Calculated properties

According to r2SCAN+U, triclinic Na₂Zn₂Ti₂O₇ (No. 1) has a theoretical minimum direct band gap of 3.28 eV. According to r2SCAN+U, ilmenite cadmium metastannate has a formation energy of -1.73 eV atom⁻¹.